Computed values

The (01-18) surface of MgHgS2 in R3m (ending in HgS (out of MgHgS2) over MgHgS2, from the bulk band edges) was studied in DFT-HSE06, where its E_vac − E_CBM equals 4.9 eV.